Calculated properties

orthorhombic GeLiNbO5 in Pnma by r2SCAN+rVV10 → formation energy -2.46 eV per atom
tetragonal ScSiY in I4/mmm by r2SCAN → formation energy -0.74 eV per atom
trigonal BaCaMgP2 in P3m1 by HSE06 → formation energy -1.14 eV per atom
monoclinic GaRh6Zn5 in C2/m by r2SCAN → formation energy -0.52 eV per atom
NiSi3P4 in I-42m by r2SCAN → formation energy -0.29 eV per atom
orthorhombic BaPd2Sn in Pnma by r2SCAN+rVV10 → formation energy -0.73 eV per atom
rhombohedral C2TaTm in R-3m by r2SCAN → formation energy -0.74 eV per atom
Na5Cu3(HAsO4)(AsO4)3 in P1 by r2SCAN+U → formation energy -1.58 eV per atom